According to r²SCAN+rVV10, a single manganese adatom on the clean (100) surface of silicon with a p(2×2) buckled-dimer reconstruction (remark: the adatom is metastable, as it's lower once it enters or rearranges the surface; functionals disagree on its spin) has a d(ad–Si), shortest, most stable site of 2.47 Å, an adsorption height at the most stable site, measured from the clean surface's topmost atom of 0.85 Å, a q_Bader at the most stable adsorption site of 0.73 e and an absolute value of the Hirshfeld-projected spin moment on the adatom, most stable site of 4.16 μB. According to r²SCAN+rVV10, a single N adatom on bare CoSi2(111), ending in a Si-Co-Si trilayer has a d(ad–Si), shortest, most stable site of 1.70 Å, an adsorption height at the most stable site, measured from the clean surface's topmost atom of -0.15 Å, a q_Bader at the most stable adsorption site of -1.96 e and an absolute value of the Hirshfeld-projected spin moment on the adatom, most stable site of 0.00 μB.